Calculated properties

## beta-uranium disilicide (space group P6/mmm), (11-20) face, 6.0 Å film
r2SCAN results
work function: 3.8 eV
measured: USi2 (phase not stated): work function = 3 eV (thermionic emission)

## AlAuC₂Nb₄ (space group P-6m2)
PBEsol results
volume: 15 Å³ per atom

## orthorhombic perovskite O₃ScV
r2SCAN results
largest spin moment on one atom: 1.591 μB

## Mg3ZrAu2 (space group Pmc21)
r2SCAN results
remark: doubtful: it includes the strain energy of another functional's geometry
energy of formation: -0.5 eV per atom

## AgCa₂Ga₅ (space group P2₁/m), neutral missing silver atom (VAg), 32-atom cell
PBEsol results
density of states within about 0.4 eV of the Fermi level: 0.332 states/eV per atom

## cubic pyrochlore calcium pyroniobate, gold at the niobium position (AuNb), 1 in 8
PBE0 results
remark: doubtful
calculated widest gap near the Fermi level: 1.899 eV
measured: undoped Ca2Nb2O7 (phase not stated): band gap = 4.3 eV (powder)

## VTa2NbC4 (space group I-4m2), neutral V-on-Ta antisite (site 1 of 2), 32-atom cell, from the pure elements
r2SCAN results
defect formation energy: 0.4 eV

## Ba₂CaS₃ (space group Immm), (100) face, 8.6 Å film
LDA results
electron affinity: 1.5 eV

## Au₉Mg₂Mn (space group P4/mmm)
PBEsol results
remark: doubtful
density of states within about 0.4 eV of the Fermi level: 0.357 states/eV per atom

## AuBiTe, (001) film, about 10 Å thick (on the ordered crystal's own axes), with As for the outermost Bi
HSE06 results
calculated band gap: 0.0 eV

## BaNiP₂V (space group I-4m2), (100) face, 7.7 Å film
PBEsol+DMFT results
largest lasting moment of a d shell in the paramagnet: 2.028 μB
largest instantaneous moment of a d shell: 2.558 μB

## Sc2S3 (space group Fddd), La substituting for Sc (site 2 of 2), 1 in 16
r2SCAN+SOC results
remark: doubtful: it includes the strain energy of another functional's geometry
substitution energy: 0.1 eV